DFT results

Mg3FeO4 in Pm-3m | HSE06 | calculated Eg^dir: 3.27 eV | theoretical density: 4.20 g/cm^3 | formation energy with respect to competing phases: 12 meV per atom
HfGeO4 in P1 | HSE06 | calculated Eg^dir: 5.07 eV | calculated electronic band gap Eg with SOC included: 5.06 eV
Ra4TiO6 in I4/mmm | r2SCANh | calculated Eg^dir: 2.97 eV | theoretical density: 8.41 g/cm^3 | formation energy with respect to competing phases: 49 meV per atom
LiOH·H2O in Ima2 | HSE06 | calculated Eg^dir: 6.85 eV
Fe3AlN4 in P-4m2 | r2SCAN | calculated Eg^dir: 1.07 eV
tetragonal SrMoO4 | HSE06 | calculated Eg^dir: 5.25 eV | calculated electronic band gap Eg with SOC included: 5.24 eV
FeO(OH) in P-1 | r2SCAN+U | calculated Eg^dir: 2.34 eV
BaYScTe4 in Pnma | HSE06 | calculated Eg^dir: 1.30 eV
InNb3O8 in P-1 | HSE06 | calculated Eg^dir: 2.24 eV | calculated electronic band gap Eg with SOC included: 1.74 eV
InAl2N3 in Cmc21 | HSE06 | calculated Eg^dir: 3.54 eV
KBeAs in P4/nmm | HSE06+D3 | calculated Eg^dir: 1.71 eV | calculated electronic band gap Eg with SOC included: 1.54 eV | theoretical density: 3.50 g/cm^3 | formation energy with respect to competing phases: 24 meV per atom
Bi2B3Br3 in I4/mcm | HSE06 | calculated Eg^dir: 2.04 eV
Cu2CdGe3S8 in P1 | HSE06 | calculated Eg^dir: 1.91 eV | calculated electronic band gap Eg with SOC included: 1.91 eV
KInGe4Se6S4 in I-4 | HSE06 | calculated Eg^dir: 3.09 eV | calculated electronic band gap Eg with SOC included: 2.79 eV
KSbO3 in R-3 | PBE0 | calculated Eg^dir: 5.65 eV | theoretical density: 4.49 g/cm^3
AlPO4 in P6 | HSE06 | calculated Eg^dir: 7.53 eV
BAsO3 in R3 | r2SCAN+rVV10 | calculated Eg^dir: 5.19 eV
LiGdHg10Se4S8 in P1 | HSE06 | calculated Eg^dir: 1.05 eV
Sc7CrO12 in C2/c | HSE06 | calculated Eg^dir: 4.58 eV | theoretical density: 4.00 g/cm^3 | formation energy with respect to competing phases: 12 meV per atom
SnGe2Si in I-42d | HSE06 | calculated Eg^dir: 1.05 eV | calculated electronic band gap Eg with SOC included: 0.87 eV | theoretical density: 4.92 g/cm^3 | formation energy with respect to competing phases: 43 meV per atom
YAgF4 in P3 | HSE06 | calculated Eg^dir: 4.75 eV | calculated electronic band gap Eg with SOC included: 4.56 eV
Mg4N2S in R-3m | HSE06 | calculated Eg^dir: 1.66 eV
Li2Ca2Sn2Te5 in P-3m1 | r2SCAN+rVV10 | calculated Eg^dir: 1.00 eV
Li3Ni2TiO6 in C2 | r2SCAN+U | calculated Eg^dir: 0.78 eV